Crystal; Symmetry; Case; Functional; Lattice constant a [Å]; Lattice constant b [Å]; Lattice constant c [Å]; Density [g/cm³]; Mean distance to the nearest neighbour [Å]; Shortest distance from S to its first shell of neighbours [Å]
thiourea (CH4N2S) phase VI; Pnma; at 2 GPa; r²SCAN+D3(BJ); 6.760; 24.35; 5.433; 1.696; 1.140; 1.704